Within r²SCAN, an Al atom occupying a Ni lattice site (next to 9 Ni and 3 Pd) in Ni₄PdPt₂ [R3m] (6.25% Al doping) is found to have a density of states within about 0.4 eV of the Fermi level of 0.810 states/eV per atom, a spin polarisation near the Fermi level of -54.72 %, a net spin moment of the cell of 14.31 μB and a largest spin moment on one atom of 1.062 μB. A neutral P vacancy defect (site 3 of 8) in GaIn₃P₄ [R3m] (cell size N_atoms = 48) was studied in GGA-PBEsol (remark: doubtful), where its net spin moment of the cell equals 0.957 μB. CrCo3Rh5 [Imm2] was studied in MACE-MPA-0 (machine-learned potential), where its bulk modulus equals 229 GPa. A neutral Ga vacancy (site 3 of 3) in Sr2ZnGa4Al3 [P-4m2] (30-atom cell) was studied in HSE06, where its density of states within about 0.4 eV of the Fermi level equals 0.233 states/eV per atom. A S atom occupying a P lattice site (site 4 of 4) in Zr₇P₄ [P1̄] (1 out of 16) was studied in HSE06, where its density of states within about 0.4 eV of the Fermi level equals 0.464 states/eV per atom. Within LDA, SnAlO₃ [P3̄1m] is found to have a calculated widest gap near the Fermi level of 2.099 eV and a calculated gap between filled and empty levels of 2.099 eV. O substituting for N (site 4 of 4) in GaAl3N4 [Cc] (1 in 16) was studied in LDA (remark: doubtful: it includes the strain energy of another functional's geometry), where its substitution energy equals -0.78 eV. Within GGA-PBEsol, a W atom occupying a Nb lattice site in NbV₂TiO₈ [Cmm2] (1 out of 4) is found to have a substitution energy of 1.91 eV.